Calculated properties

When Zr<sub>3</sub>Ni<sub>4</sub>Sb<sub>2</sub>As<sub>2</sub> (I-42m, #121) (at 300 K) is calculated with r²SCAN, the lattice thermal conductivity within one 100 nm grain (a) is 4.5 W/(m K), the lattice thermal conductivity within one 100 nm grain (b) is 4.5 W/(m K) and the lattice thermal conductivity within one 100 nm grain (c) is 4.1 W/(m K).
When BaGa<sub>2</sub>As<sub>2</sub> (P2<sub>1</sub>/c, #14) (at 300 K) is calculated with r²SCAN+rVV10, the lattice thermal conductivity within one 100 nm grain (a) is 1.5 W/(m K), the lattice thermal conductivity within one 100 nm grain (b) is 1.6 W/(m K) and the lattice thermal conductivity within one 100 nm grain (c) is 1.9 W/(m K).